Calculated properties

Compound; Space group; Case; Theory; Remark; Energy of formation [eV]
ordered Hf1.5Ti1.5N2; R32; neutral N_i defect, 40-atom cell, from the pure elements; PBEsol; -; -3.2
HfTaC2; R-3m; neutral Ta_Hf defect, 28-atom cell, from the pure elements; PBE; -; 0.8
ordered Mg0.5Cd0.5Sn0.5Si0.5O3; R3; neutral Cd_Sn defect, 70-atom cell, from the pure elements; r2SCAN+rVV10; doubtful: it includes the strain energy of another functional's geometry; 4.9
zinc-blende gallium(III) antimonide; -; neutral Ga_Sb defect, 32-atom cell, Sb-rich; PBEsol+D3(BJ); doubtful: it includes the strain energy of another functional's geometry; 1.1
Ru5Si3; Pbam; neutral V_Ru defect (next to 8 Ru and 6 Si), 32-atom cell, Si-rich; r²SCAN; -; 1.3
ordered AlP0.5Sb0.5; R3m; neutral P_Al defect (next to 3 P and 1 Sb), 28-atom cell, from the pure elements; PET-MAD-S 1.6 (machine-learned potential); -; 2.8
β-anhydrous magnesium chloride; P-3m1; neutral V_Cl defect, under +1% of biaxial strain in the (0001) plane, 27-atom cell, Mg-rich; rVV10; -; 1.6
W2MoSi6; Fmmm; neutral H_i defect, 27-atom cell, from the pure elements; optB88-vdW; doubtful: it includes the strain energy of another functional's geometry; 1.6
GeSiN2O; Cm; neutral V_O defect (next to 2 Ge), 30-atom cell, from the pure elements; PBE; doubtful: it includes the strain energy of another functional's geometry; 2.7
CsHgF3; P4/mmm; neutral V_Cs defect, under -1.2% of biaxial strain in the (001) plane, 30-atom cell, from the pure elements; LDA; -; 6.1
Ti2HfCN2; I4mm; neutral V_Hf defect, 30-atom cell, from the pure elements; PET-OMat-S (machine-learned potential); -; 4.1
cubic barium difluoride; Fm-3m; neutral V_Ba defect, 24-atom cell, F-rich; SevenNet-0 (machine-learned potential); -; 0.7
Cs2ZrBr3I3; R3m; neutral V_Zr defect, 36-atom cell, from the pure elements; r²SCAN; -; 9.0
ScCu2N2I; P-6m2; neutral V_N defect, 24-atom cell, from the pure elements; LAK; doubtful: it includes the strain energy of another functional's geometry; -0.9
TiWTa4Al18; Cmmm; neutral Al vacancy (next to 8 Al, 2 Ta, 1 Ti and 1 W), 48-atom cell, from the pure elements; MACE-MPA-0 (machine-learned potential); -; 2.0
ordered Hf0.5Zr0.5O2; P-4m2; neutral V_O defect (next to 2 Zr), 24-atom cell, from the pure elements; SCAN; doubtful: it includes the strain energy of another functional's geometry; 6.5
GeSb2Te4; -; neutral Sb-on-Te antisite (next to 3 Ge and 3 Sb) in a sheet, 28-atom cell, from the pure elements; PBEsol; doubtful: it includes the strain energy of another functional's geometry; 0.5
marcasite-type ruthenium diphosphide; -; neutral V_P defect, 24-atom cell, P-rich; PET-OMat-S (machine-learned potential); -; 3.2
Au2Ag; Immm; neutral Ag interstitial, 27-atom cell, Ag-rich; SevenNet-0 (machine-learned potential); -; 3.8
In2GaAlN4; Pm; neutral Al interstitial, 32-atom cell, from the pure elements; PBEsol; -; 4.1
Nb3Al5; Pmmm; neutral V_Al defect (site 1 of 4), 32-atom cell, Nb-rich; PBE; doubtful: it includes the strain energy of another functional's geometry; 1.7
VSnSe4; P2/m; neutral Cu_i defect, 24-atom cell, from the pure elements; SevenNet-0 (machine-learned potential); doubtful: it includes the strain energy of another functional's geometry; 0.2
ScGeBiTe4; -; neutral Ge_Te defect (next to 3 Bi and 3 Ge) in a sheet, 28-atom cell, from the pure elements; MACE-MPA-0 (machine-learned potential); -; 1.3
Ga3AlAs2Sb2; R3m; neutral Sb vacancy (next to 4 Ga), 32-atom cell, from the pure elements; PBE; -; 2.3